With r2SCAN+D3, we obtain for barite (BaSO₄) (remark: of the electrons alone, at long wavelengths) a real part of the refractive index of 1.66 and a refractive index anisotropy (Δn) of 0.0152. Experiment gives it a refractive index of 1.64 (rhombic, anisotropic) and a size of the birefringence of 0.012 (barytes, at 589 nm, gamma minus alpha).